First-principles data

[mBJ] trigonal SrSbAsO₆ [P3̄1m, no. 162] (remark: doubtful): hole conductivity effective mass (directional harmonic mean) = 3.555 m0
[r²SCAN] SiGe9 [I-4m2]: hole conductivity effective mass (directional harmonic mean) = 0.074 m0
[vdW-DF2] orthorhombic Ca₂PtO₄ [Cmmm, no. 65], at a pressure of 6 GPa (remark: doubtful): hole conductivity effective mass (directional harmonic mean) = 1.645 m0
[DFT-LDA] urea (CH₄N₂O): hole conductivity effective mass (directional harmonic mean) = 4.006 m0
[r²SCAN] tetragonal LiBaTeF [P4/nmm, no. 129]: hole conductivity effective mass (directional harmonic mean) = 0.716 m0
[r²SCAN] monoclinic ordered Pb₃Cd₂Se₂Te₀.₅S₂.₅ [Pm, no. 6]: hole conductivity effective mass (directional harmonic mean) = 0.311 m0
[GGA-PBEsol] SrTaAsO6 [P312] (remark: doubtful): hole conductivity effective mass (directional harmonic mean) = 5.994 m0
[r²SCAN+rVV10] monoclinic C₆H₄N₂Se [P2₁/c, no. 14], at a pressure of 3 GPa (remark: doubtful): hole conductivity effective mass (directional harmonic mean) = 4.151 m0
[r²SCAN] rhombohedral LaFBr₂ [R3m, no. 160], cell parameters taken from LaFI₂: hole conductivity effective mass (directional harmonic mean) = 2.423 m0
[rev-vdW-DF2] monoclinic ordered As₂Te₁.₅S₁.₅ [Cm, no. 8], under biaxial strain of -1.2% in the (001) plane (remark: doubtful): hole conductivity effective mass (directional harmonic mean) = 0.804 m0
[rVV10] C3H20N4S10 [Fmm2] (remark: doubtful): hole conductivity effective mass (directional harmonic mean) = 4.344 m0
[GGA-PBEsol] triclinic ordered ZnGeAs₀.₅PSb₀.₅ [P1, no. 1]: hole conductivity effective mass (directional harmonic mean) = 0.103 m0
[r²SCAN] monoclinic ordered Zn₂Sn₀.₅Ge₀.₅O₄ [C2/m, no. 12] (remark: doubtful): hole conductivity effective mass (directional harmonic mean) = 2.491 m0
[HSE] Ti2SiGeO8 [I-4m2] (remark: doubtful): hole conductivity effective mass (directional harmonic mean) = 1.903 m0
[GGA-PBEsol] monoclinic Mg₄WTe₃O₁₆ [C2, no. 5] (remark: doubtful): hole conductivity effective mass (directional harmonic mean) = 8.926 m0
[HSE] rhombohedral Li₂CaMgF₆ [R3, no. 146] (remark: doubtful): hole conductivity effective mass (directional harmonic mean) = 2.488 m0
[r²SCAN+rVV10] tetragonal ordered PbSe₀.₈Te₀.₂ [I4/m, no. 87]: hole conductivity effective mass (directional harmonic mean) = 0.128 m0
[WC] monoclinic ordered Rb₁.₅K₀.₅ZnPb [Pm, no. 6], -2.25% equibiaxial strain in (001), other strain components zero (remark: doubtful: the gap is so narrow that the bands may be inverted): hole conductivity effective mass (directional harmonic mean) = 1.023 m0
[r²SCAN] monoclinic CsSbF₄ [C2, no. 5] (remark: doubtful): hole conductivity effective mass (directional harmonic mean) = 4.824 m0
[r²SCAN+D3(BJ)] rhombohedral Sc₂CF₂ [R3̄m, no. 166], [112̄0]–[0001] shear strain: +2.25% (remark: doubtful): hole conductivity effective mass (directional harmonic mean) = 1.072 m0
[r²SCAN+D3(BJ)] monoclinic PS₃F [Pc, no. 7]: hole conductivity effective mass (directional harmonic mean) = 1.206 m0
[r²SCAN+rVV10] monoclinic Ca₂ZrPbO₆ [P2₁/c, no. 14] (remark: doubtful): hole conductivity effective mass (directional harmonic mean) = 1.236 m0
[M11-L] tetragonal ordered AlP₀.₂As₀.₄Sb₀.₄ [I4̄m2, no. 119]: hole conductivity effective mass (directional harmonic mean) = 0.343 m0
[r²SCAN] In2Sc3AlN6 [Pm]: hole conductivity effective mass (directional harmonic mean) = 0.442 m0, modulus of rigidity (Hill average) = 130.2 GPa, modulus of elasticity (Hill average) = 323.4 GPa, Poisson's ratio (Voigt–Reuss–Hill average) = 0.242, polycrystalline P-wave velocity = 8.127 km/s